{"formula": "Na3Ba3AsSb2", "sg": "P-62m, no. 189", "xc": "PET-OMat-S (machine-learned potential)", "shear modulus (Hill average) [GPa]": 17.24, "Young's modulus (Hill average) [GPa]": 42.56, "elastic constant C11 [GPa]": 45.59, "elastic constant C12 [GPa]": 14.93, "elastic constant C13 [GPa]": 17.21, "elastic constant C33 [GPa]": 51.36}
{"formula": "W3MoS2Se6", "sg": "P-6m2, no. 187", "case": "neutral native Mo interstitial, 36 atoms per supercell, pure elements as reference", "xc": "DFT-HSE06", "remark": "doubtful: it includes the strain energy of another functional's geometry", "defect formation energy [eV]": 3.23}
{"formula": "orthorhombic SrCuO2", "case": "In on the Sr site, 1/8 substitution", "xc": "DFT-PBEsol", "substitution energy [eV]": 4.01}
{"formula": "PtPdSn4", "sg": "P4/mmm, no. 123", "xc": "MS-B86bl", "density of states within about 0.4 eV of the Fermi level [states/eV per atom]": 0.367}
{"formula": "Sc4Zr3TiCo8", "sg": "Pm-3m, no. 221", "xc": "DFT-r2SCAN", "remark": "doubtful", "density of states within about 0.4 eV of the Fermi level [states/eV per atom]": 0.402, "spin polarisation near the Fermi level [%]": 48.44, "shear modulus (Hill average) [GPa]": 75.22, "Young's modulus (Hill average) [GPa]": 187.2, "highest zone-centre vibration of the computed cell [cm⁻¹]": 297.1, "largest spin moment on one atom [μB]": 1.283}
{"formula": "ZnP2O4H4", "sg": "Pmma, no. 51", "case": "Cl on the O site (2-fold site), 1/16 substitution", "xc": "HISS", "theoretical widest gap near the Fermi level [eV]": 3.274, "theoretical gap between filled and empty levels [eV]": 2.373, "net spin moment of the cell [μB]": 1, "largest spin moment on one atom [μB]": 0.131}
{"formula": "NbVF6", "sg": "Fm-3m, no. 225", "case": "neutral vanadium vacancy, 32 atoms per supercell", "xc": "DFT (LDA)", "remark": "not the ground state", "density of states within about 0.4 eV of the Fermi level [states/eV per atom]": 0.398, "spin polarisation near the Fermi level [%]": -30.26, "net spin moment of the cell [μB]": 7.001, "largest spin moment on one atom [μB]": 2.401}
{"formula": "Mg3Ag3Sn", "sg": "P6_3/m, no. 176", "case": "neutral Mg vacancy, 28 atoms per supercell, pure elements as reference", "xc": "DFT-r2SCAN", "defect formation energy [eV]": 0.68}
{"formula": "SrMg2Pt(11-20) surface", "sg": "R3m, no. 160", "case": "film thickness 13.8 Å", "xc": "HISS", "work function [eV]": 3.07}
{"formula": "LaIrPdAs2", "sg": "P4/nmm, no. 129", "case": "Sr on the La site, 1/8 substitution", "xc": "r2SCAN+SOC", "remark": "doubtful: it includes the strain energy of another functional's geometry", "substitution energy [eV]": 1.13}
{"formula": "YSc2In3N6", "sg": "P4/mmm, no. 123", "case": "Sr on the Y site, 1/4 substitution", "xc": "DFT-r2SCAN", "remark": "doubtful: the moment doesn't fit the electron count, so bands are partly filled on this k-mesh", "net spin moment of the cell [μB]": 0.538, "largest spin moment on one atom [μB]": 0.061}
{"formula": "Cs2HOCl", "case": "(010)-oriented film, ca. 9 Å thick, in the ordered crystal's own setting, outermost Cs sites occupied by Rb", "xc": "DFT-PBEsol", "electron affinity [eV]": 1.43}
{"formula": "TaVCuPtPd12", "sg": "Immm, no. 71", "xc": "DFT-r2SCAN", "energy of formation [eV per atom]": -0.25}
{"formula": "LaSc2Ga4", "sg": "Immm", "case": "(100) surface, 8.1 Å film", "xc": "DFT-r2SCAN", "work function [eV]": 3.72}
{"formula": "L12-ordered Au3Cu", "xc": "OFR2", "mean Fermi velocity [10⁵ m/s]": 9.022}
{"formula": "K2CdCl4(100) surface", "sg": "C2/m, no. 12", "case": "film thickness 17.2 Å", "xc": "optB88-vdW", "ionization potential [eV]": 6.29}
{"formula": "LiMnBO3", "sg": "P-6", "case": "neutral O vacancy (site 3 of 3), 36-atom cell", "xc": "r2SCAN+rVV10", "remark": "not the ground state", "net spin moment of the cell [μB]": 30, "largest spin moment on one atom [μB]": 4.349}
{"formula": "Mo2VO6", "sg": "P42/mnm", "xc": "DFT-PBEsol", "density of states within about 0.4 eV of the Fermi level [states/eV per atom]": 0.487, "spin polarisation near the Fermi level [%]": 27.41, "largest spin moment on one atom [μB]": 0.717}
{"formula": "ZnN6", "sg": "P1, no. 1", "case": "neutral Cl at an interstitial site, 28 atoms per supercell", "xc": "DFT-r2SCAN", "remark": "doubtful: a reported test of magnetic order or of stability may not show what is said of it", "largest shift of a host atom [Å]": 1.662}
{"formula": "RbK3Au2P2", "sg": "Pm, no. 6", "case": "neutral Au-on-Rb antisite defect, 32 atoms per supercell, pure elements as reference", "xc": "DFT (LDA)", "remark": "doubtful: it includes the strain energy of another functional's geometry", "defect formation energy [eV]": 0.68}
{"formula": "LaRu2GeP", "sg": "I4mm, no. 107", "case": "neutral Ru vacancy, 25 atoms per supercell", "xc": "r2SCAN-L", "density of states within about 0.4 eV of the Fermi level [states/eV per atom]": 0.488}
{"formula": "Nb5Mo4Al", "sg": "P4/mmm", "xc": "DFT-HSE06", "remark": "doubtful: it includes the strain energy of another functional's geometry", "energy of formation [eV per atom]": -0.18}
{"formula": "stannite Cu2CdSnS4", "case": "Mn on the Sn site, 1/4 substitution", "xc": "HSE12s", "theoretical widest gap near the Fermi level [eV]": 1.044, "theoretical gap between filled and empty levels [eV]": 0.000, "net spin moment of the cell [μB]": 3, "largest spin moment on one atom [μB]": 4.256, "measured": "undoped Cu2CdSnS4 (I-42m): band gap 1.37 eV"}
{"formula": "CoTeMoO6", "case": "free-standing 2D crystal", "xc": "HISS", "ionization potential [eV]": 8.88}